Simulation summary

Q: What does r2SCAN give for Ta2TeSe2 in P21/m?
A: The G is 43.7 GPa, the tensile modulus is 109 GPa, the transverse contraction ratio is 0.25, the volumetric mass density is 9.79 g/cc, the inverse volume compressibility is 71.6 GPa and the A_U is 0.33.

Q: What does r2SCAN give for NiPdGa2 in P21?
A: The G is 60.1 GPa, the tensile modulus is 160 GPa, the transverse contraction ratio is 0.33, the volumetric mass density is 9.32 g/cc, the inverse volume compressibility is 155 GPa and the A_U is 0.06.

Q: What does r2SCAN+rVV10 give for NiV2Se4S2 in C2/m?
A: The G is 22.6 GPa, the tensile modulus is 58.1 GPa, the transverse contraction ratio is 0.28, the volumetric mass density is 5.32 g/cc, the inverse volume compressibility is 37.0 GPa and the A_U is 3.1.

Task: estimate the r2SCAN+rVV10 result for SrPd4Bi12 in No. 204.
Answer: G 18.3 GPa, tensile modulus 50.4 GPa, transverse contraction ratio 0.38, volumetric mass density 10.3 g/cc, inverse volume compressibility 69.8 GPa and A_U 1.3